First-principles data

We ran DFT-HSE06 on InRb$_2$Br$_4$Cl (I4mm, no. 107) and found that its theoretical smallest direct gap is 3.912 eV.